DFT results

An ordered monolayer of the thiol C12H10S (R-SH → RS* + ½ H2, R = biphenyl-4-yl) on clean NiAl(110) surface (molecules packed at 3.46 per nm², 2 to a cell) was studied in r²SCAN+rVV10 on rev-vdW-DF2 geometries (remark: not checked against measurements), where its grafting energy per molecule from the vapour onto the ungrafted surface (favourable when negative) equals -1.89 eV and its bare-surface work function Φ0 equals 4.88 eV.

Within optB88-vdW on rev-vdW-DF2 geometries, an ordered monolayer of the thiol C18H38S (R-SH → RS* + ½ H2, R = octadecyl) on bare Nb(110) (4.34 molecules per nm², 1 per cell) (remark: not checked against measurements) is found to have a grafting energy per molecule from the vapour onto the ungrafted surface (favourable when negative) of -4.72 eV.

An ordered monolayer of the phosphonic acid C8H19O3P (R-PO(OH)2 → RPO3H* + ½ H2, R = octyl) on clean (001) surface of tetragonal, β-Mo2N-structured W2N (molecules packed at 3.64 per nm², 2 to a cell) was studied in rev-vdW-DF2 (remark: not checked against measurements; the uncoated surface has a lower, rebuilt form), where its grafting energy per molecule from the vapour onto the ungrafted surface (favourable when negative) equals -4.05 eV and its monolayer formation energy per unit area from the uncoated surface and the gas (negative if favourable) equals -14.8 eV/nm².

Within rev-vdW-DF2, an ordered monolayer of the sulfonic acid C6H6O3S (R-SO3H → RSO3* + H*, R = phenyl, H* on a surface anion) on pristine (010) surface of β-Ga2O3 (molecules packed at 4.37 per nm², 3 to a cell) (remark: not checked against measurements; the uncoated surface has a lower, rebuilt form) is found to have a grafting energy per molecule from the vapour onto the ungrafted surface (favourable when negative) of -2.74 eV and a monolayer formation energy per unit area from the uncoated surface and the gas (negative if favourable) of -12.0 eV/nm².

Within optB88-vdW on rev-vdW-DF2 geometries, an ordered monolayer of the thiol C10H5F17S (R-SH → RS* + ½ H2, R = 1H,1H,2H,2H-perfluorodecyl) on bare Re(0001) (3.81 molecules per nm², 1 per cell) (remark: not checked against measurements) is found to have a grafting energy per molecule from the vapour onto the ungrafted surface (favourable when negative) of -3.04 eV.

Within BEEF-vdW on rev-vdW-DF2 geometries, an ordered monolayer of the carboxylic acid C13H23F3O2 (R-COOH → RCOO* + ½ H2, R = 12,12,12-trifluorododecyl) on pristine Pt(111) (molecules packed at 4.28 per nm², 2 to a cell) (remark: not checked against measurements) is found to have a grafting energy per molecule from the vapour onto the ungrafted surface (favourable when negative) of -0.73 eV and a bare-surface work function Φ0 of 5.92 eV.

Within optB88-vdW on rev-vdW-DF2 geometries, an ordered monolayer of the thiol C11H25NS (R-SH → RS* + H*, R = 11-aminoundecyl, H* on a surface anion) on clean GaN(10-10) surface (molecules packed at 4.06 per nm², 2 to a cell) (remark: not checked against measurements) is found to have a grafting energy per molecule from the vapour onto the ungrafted surface (favourable when negative) of -4.16 eV.

Within r²SCAN+rVV10 on rev-vdW-DF2 geometries, an ordered monolayer of the carboxylic acid C7HF5O2 (R-COOH → RCOO* + ½ H2, R = pentafluorophenyl) on pristine Cu(100) (molecules packed at 2.63 per nm², 1 to a cell) (remark: not checked against measurements) is found to have a grafting energy per molecule from the vapour onto the ungrafted surface (favourable when negative) of -1.73 eV and a bare-surface work function Φ0 of 4.67 eV.

An ordered monolayer of the sulfonic acid C18H38O3S (R-SO3H → RSO3* + ½ H2, R = octadecyl) on pristine W(110) (molecules packed at 3.54 per nm², 1 to a cell) was studied in r²SCAN+rVV10 on rev-vdW-DF2 geometries (remark: not checked against measurements), where its grafting energy per molecule from the vapour onto the ungrafted surface (favourable when negative) equals -4.05 eV and its bare-surface work function Φ0 equals 5.02 eV.

An ordered monolayer of the thiol C11H25NS (R-SH → RS* + ½ H2, R = 11-aminoundecyl) on pristine Ir(111) (molecules packed at 5.24 per nm², 1 to a cell) was studied in rev-vdW-DF2 (remark: not checked against measurements; a thicker slab probably binds a little more strongly), where its grafting energy per molecule from the vapour onto the ungrafted surface (favourable when negative) equals -2.53 eV and its monolayer formation energy per unit area from the uncoated surface and the gas (negative if favourable) equals -13.3 eV/nm².

An ordered monolayer of the phosphonic acid C6H7O3P (R-PO(OH)2 → RPO3* + H2, R = phenyl) on pristine Rh(111) (molecules packed at 4.6 per nm², 2 to a cell) was studied in BEEF-vdW on rev-vdW-DF2 geometries (remark: not checked against measurements), where its grafting energy per molecule from the vapour onto the ungrafted surface (favourable when negative) equals -0.42 eV and its bare-surface work function Φ0 equals 5.36 eV.

Within rev-vdW-DF2, an ordered monolayer of the carboxylic acid C12H22O2 (R-COOH → RCOO* + H*, R = undec-10-enyl, H* on a surface anion) on adsorbate-free rutile-type SnO2(110) (molecules packed at 2.33 per nm², 1 to a cell) (remark: not checked against measurements; sensitive to the slab's thickness) is found to have a grafting energy per molecule from the vapour onto the ungrafted surface (favourable when negative) of -3.26 eV and a monolayer formation energy per unit area from the uncoated surface and the gas (negative if favourable) of -7.6 eV/nm².

Within r²SCAN+rVV10 on rev-vdW-DF2 geometries, an ordered monolayer of the carboxylic acid C7HF5O2 (R-COOH → RCOO* + ½ H2, R = pentafluorophenyl) on bare Ni(111) (3.85 molecules per nm², 2 per cell) (remark: not checked against measurements) is found to have a grafting energy per molecule from the vapour onto the ungrafted surface (favourable when negative) of -1.76 eV and a bare-surface work function Φ0 of 5.01 eV.

An ordered monolayer of the amine C18H39N (R-NH2 → RNH2*, R = octadecyl) on adsorbate-free rutile-type TiO2(110) (molecules packed at 2.61 per nm², 1 to a cell) was studied in optB88-vdW on rev-vdW-DF2 geometries (remark: not checked against measurements; sensitive to the slab's thickness), where its grafting energy per molecule from the vapour onto the ungrafted surface (favourable when negative) equals -3.51 eV.

An ordered monolayer of the carboxylic acid C7H6O2 (R-COOH → RCOO* + ½ H2, R = phenyl) on bare θ-TaN(0001), ending in Ta (molecules packed at 4.48 per nm², 2 to a cell) was studied in r²SCAN+rVV10 on rev-vdW-DF2 geometries (remark: not checked against measurements; the uncoated surface has a lower, rebuilt form; a carboxylate has bent over, and binds through its carbon too; a packing with broken molecules is lower, so the layer may not last), where its grafting energy per molecule from the vapour onto the ungrafted surface (favourable when negative) equals -3.69 eV.

An ordered monolayer of the carboxylic acid C12H22O2 (R-COOH → RCOO* + H*, R = undec-10-enyl, H* on a surface anion) on bare monoclinic WO3(001) (1.84 molecules per nm², 1 per cell) was studied in rev-vdW-DF2 (remark: not checked against measurements; protons moved, so the layer isn't quite the equation's product), where its grafting energy per molecule from the vapour onto the ungrafted surface (favourable when negative) equals -1.98 eV and its monolayer formation energy per unit area from the uncoated surface and the gas (negative if favourable) equals -3.7 eV/nm².

An ordered monolayer of the thiol C6H6S (R-SH → RS* + H*, R = phenyl, H* on a surface anion) on adsorbate-free rutile-type GeO2(110) (molecules packed at 3.74 per nm², 2 to a cell) was studied in optB88-vdW on rev-vdW-DF2 geometries (remark: not checked against measurements; sensitive to the slab's thickness), where its grafting energy per molecule from the vapour onto the ungrafted surface (favourable when negative) equals -1.49 eV.

Within optB88-vdW on rev-vdW-DF2 geometries, an ordered monolayer of the carboxylic acid C11H5F17O2 (R-COOH → RCOO* + ½ H2, R = 1H,1H,2H,2H-perfluorodecyl) on bare CoSi2(111), ending in a Si-Co-Si trilayer (molecules packed at 2.73 per nm², 1 to a cell) (remark: not checked against measurements) is found to have a grafting energy per molecule from the vapour onto the ungrafted surface (favourable when negative) of -1.93 eV.

Within BEEF-vdW on rev-vdW-DF2 geometries, an ordered monolayer of the alcohol C10H5F17O (R-OH → RO* + ½ H2, R = 1H,1H,2H,2H-perfluorodecyl) on pristine Ru(0001) (molecules packed at 3.17 per nm², 2 to a cell) (remark: not checked against measurements) is found to have a grafting energy per molecule from the vapour onto the ungrafted surface (favourable when negative) of -1.25 eV and a bare-surface work function Φ0 of 5.24 eV.

Within r²SCAN+rVV10 on rev-vdW-DF2 geometries, an ordered monolayer of the carboxylic acid C12H25NO2 (R-COOH → RCOO* + H*, R = 11-aminoundecyl, H* on a surface anion) on pristine α-Al2O3(0001) (molecules packed at 2.56 per nm², 1 to a cell) (remark: not checked against measurements) is found to have a grafting energy per molecule from the vapour onto the ungrafted surface (favourable when negative) of -3.13 eV.

An ordered monolayer of the aminosilane C10H12F5NSi (O-H* + R-SiMe2(NMe2) → O-SiMe2R* + HNMe2, R = pentafluorophenyl) on OH-terminated α-quartz SiO2(0001) with 9.7 geminal OH groups per nm² (molecules packed at 2.44 per nm², 2 to a cell) was studied in BEEF-vdW on rev-vdW-DF2 geometries (remark: not checked against measurements), where its grafting energy per molecule from the vapour onto the ungrafted surface (favourable when negative) equals -0.42 eV.

An ordered monolayer of C6H6O (R-OH → RO* + ½ H2, R = phenyl) on bare Ta(110) (5.21 molecules per nm², 2 per cell) was studied in BEEF-vdW on rev-vdW-DF2 geometries (remark: not checked against measurements), where its grafting energy per molecule from the vapour onto the ungrafted surface (favourable when negative) equals -1.79 eV and its bare-surface work function Φ0 equals 5.01 eV.

Within BEEF-vdW on rev-vdW-DF2 geometries, an ordered monolayer of the phosphonic acid C12H24F3O3P (R-PO(OH)2 → RPO3H* + ½ H2, R = 12,12,12-trifluorododecyl) on clean TiN(100) surface (molecules packed at 3.2 per nm², 2 to a cell) (remark: not checked against measurements) is found to have a grafting energy per molecule from the vapour onto the ungrafted surface (favourable when negative) of -3.44 eV and a bare-surface work function Φ0 of 3.14 eV.

An ordered monolayer of the thiol C4H10S (R-SH → RS* + ½ H2, R = butyl) on bare Pd(111) (4.36 molecules per nm², 2 per cell) was studied in r²SCAN+rVV10 on rev-vdW-DF2 geometries (remark: not checked against measurements; r2SCAN+rVV10's magnetism here may be an artefact), where its grafting energy per molecule from the vapour onto the ungrafted surface (favourable when negative) equals -2.00 eV and its bare-surface work function Φ0 equals 5.34 eV.

Within optB88-vdW on rev-vdW-DF2 geometries, an ordered monolayer of the phosphonic acid C2H7O3P (R-PO(OH)2 → RPO3H* + H*, R = ethyl, H* on a surface anion) on uncoated wurtzite-phase ZnO (10-10) (molecules packed at 2.39 per nm², 2 to a cell) (remark: not checked against measurements; protons moved, so the layer isn't quite the equation's product) is found to have a grafting energy per molecule from the vapour onto the ungrafted surface (favourable when negative) of -3.65 eV.

An ordered monolayer of the carboxylic acid C13H26O2 (R-COOH → RCOO* + ½ H2, R = dodecyl) on bare Al(111) (4.15 molecules per nm², 2 per cell) was studied in BEEF-vdW on rev-vdW-DF2 geometries (remark: not checked against measurements; a thicker slab binds a little more weakly), where its grafting energy per molecule from the vapour onto the ungrafted surface (favourable when negative) equals -2.41 eV.

Within rev-vdW-DF2, an ordered monolayer of the carboxylic acid C19H38O2 (R-COOH → RCOO* + ½ H2, R = octadecyl) on clean ZrN(100) surface (molecules packed at 3.82 per nm², 2 to a cell) (remark: not checked against measurements) is found to have a grafting energy per molecule from the vapour onto the ungrafted surface (favourable when negative) of -4.39 eV, a monolayer formation energy per unit area from the uncoated surface and the gas (negative if favourable) of -16.8 eV/nm² and a bare-surface work function Φ0 of 2.72 eV.

An ordered monolayer of the thiol C11H25NS (R-SH → RS* + ½ H2, R = 11-aminoundecyl) on bare Co(0001) (3.81 molecules per nm², 1 per cell) was studied in rev-vdW-DF2 (remark: not checked against measurements), where its grafting energy per molecule from the vapour onto the ungrafted surface (favourable when negative) equals -2.67 eV, its monolayer formation energy per unit area from the uncoated surface and the gas (negative if favourable) equals -10.2 eV/nm² and its bare-surface work function Φ0 equals 5.22 eV.

Within r²SCAN+rVV10 on rev-vdW-DF2 geometries, an ordered monolayer of the carboxylic acid C7H5F9O2 (R-COOH → RCOO* + H*, R = 1H,1H,2H,2H-perfluorohexyl, H* on a surface anion) on pristine (-111) facet of monoclinic-phase HfO2 (molecules packed at 3.44 per nm², 3 to a cell) (remark: not checked against measurements) is found to have a grafting energy per molecule from the vapour onto the ungrafted surface (favourable when negative) of -3.04 eV.

Within optB88-vdW on rev-vdW-DF2 geometries, an ordered monolayer of the carboxylic acid C3H6O2 (R-COOH → RCOO* + ½ H2, R = ethyl) on pristine Au(111) (molecules packed at 4.58 per nm², 1 to a cell) (remark: not checked against measurements; without the herringbone reconstruction) is found to have a grafting energy per molecule from the vapour onto the ungrafted surface (favourable when negative) of -0.08 eV.

An ordered monolayer of the thiol C4H10S (R-SH → RS* + ½ H2, R = butyl) on pristine Ti(0001) (molecules packed at 3.85 per nm², 2 to a cell) was studied in BEEF-vdW on rev-vdW-DF2 geometries (remark: not checked against measurements; r2SCAN+rVV10's magnetism here may be an artefact; without spin, though the layer may be magnetic), where its grafting energy per molecule from the vapour onto the ungrafted surface (favourable when negative) equals -2.75 eV.

Within rev-vdW-DF2, an ordered monolayer of the sulfonic acid C12H26O3S (R-SO3H → RSO3* + H*, R = dodecyl, H* on a surface anion) on bare tetragonal SrTiO3(001), TiO2-ended (molecules packed at 3.3 per nm², 1 to a cell) (remark: not checked against measurements) is found to have a grafting energy per molecule from the vapour onto the ungrafted surface (favourable when negative) of -3.64 eV and a monolayer formation energy per unit area from the uncoated surface and the gas (negative if favourable) of -12.0 eV/nm².